DFT results

1. monoclinic HfO2 (P21/c), Zr on Hf's site next to interstitial N, charge 0, spin 1/2, about C1 symmetry, nucleus: Hf with 7 O at 2.09 to 2.29 Å and 1 N at 2.18 Å, 2.18 Å from the atom with the most spin: HSE06 (remark: this charge is never the stable one; the isotropic part lacks core polarization) ¹⁷⁷Hf principal hyperfine coupling constant (smallest in magnitude) -8.68 MHz, ¹⁷⁷Hf A-tensor eigenvalue of intermediate magnitude -10.6 MHz, hafnium-177 hyperfine interaction tensor eigenvalue farthest from zero -11.2 MHz